Calculated properties

nitrided SiO$_2$ on the (0001) and (000-1) faces of 4H-SiC, O atom (bonded to 1 H at 0.97 Å and 1 Si at 1.60 Å with an angle of 125°; bonded to the added H; 1.2 Å into the amorphous SiO2 from the interface at the C face (000-1) of 4H-SiC) at interstitial H (charge 0; spin moment 1 μB; 1.0 Å into the amorphous SiO2 from the interface at the C face (000-1) of 4H-SiC) in a stack | PBEsol ΔSCF on HSE06 geometries (remark: atoms' shifts narrowly missed their lab check; one small model of the interface; the mean of any spin-split line; the H stays a proton, with its electrons on the stack's own atoms) | core-level O 1s binding-energy shift (relative to the same atom without the defect) -0.14 eV